{"formula": "α-quartz SiO2", "sg": "P3221", "case": "oxygen interstitial next to phosphorus on the silicon site, charge +1, atom: O with 1 O at 1.47 Å and 1 P at 1.58 Å, part of the defect", "xc": "HSE06 ΔSCF on r2SCAN geometries", "remark": "such values missed their lab check", "core-level O 1s binding-energy shift (relative to the perfect crystal) [eV]": 3.43}
{"formula": "InGaZnO4", "sg": "P2/m", "case": "oxygen interstitial next to magnesium on the zinc site, spin-1/2 centre with charge +1 and pseudo-Cs symmetry, Ga/Zn row-ordered structure", "xc": "DD-PBE0 on HSE06 geometries", "net spin on all the Ga atoms [electrons]": 0.00, "net spin on all the In atoms [electrons]": -0.01, "net spin on all the Mg atoms [electrons]": 0.00, "net spin on all the O atoms [electrons]": 1.01, "net spin on all the Zn atoms [electrons]": 0.00}
{"formula": "Mo(CH2CHCH2)4 (g) + 6 O2 (g) = Mo (s) + 12 CO (g) + 10 H2 (g)", "xc": "CCSD(T) with measured sublimation enthalpies", "reaction enthalpy at 298 K [eV]": -17.59}
{"formula": "bare Ru(0001)", "case": "C atom (in C4H11OSi; bonded to 2 H, O and C) of reacted SiMe3(OEt) (split into C4H11OSi (on Ru) and CH3 (on Ru)), coverage 0.99 per nm²", "xc": "RPBE ΔSCF on r2SCAN+rVV10 geometries", "remark": "not checked against measurements; other products may be lower", "core-level C 1s binding-energy shift (relative to C bonded to 2 H, O and C in gaseous SiMe3(OEt), after adding the adsorbate-free surface's work function) [eV]": -1.40}
{"formula": "bare Si(001)-2×1", "case": "band of the antisymmetric Si-H stretch of SiH2 bonded to two Ge (one mode per cell) at the reacting site after the step SiH2(g) → SiH2* (at the two atoms of one dimer (bare Ge and bare Ge)), 2.4 nm² per periodic cell", "xc": "PBEsol", "remark": "the product may have lower forms", "mean length of the stretching bonds [Å]": 1.498}
{"formula": "bare Ir(111)", "case": "O atom (bonded to Mo, and to Ir of the surface) of intact adsorbed MoO2Cl2, coverage 0.98 per nm²", "xc": "r2SCAN+rVV10", "remark": "partly dissociated, with a bond stretched by over 18%; at best metastable, as a reacted form is lower", "bond length O-Mo [Å]": 1.80, "bond length O-Ir (to the surface) [Å]": 2.06, "height above the adsorbate-free surface's top heavy atom [Å]": 2.1}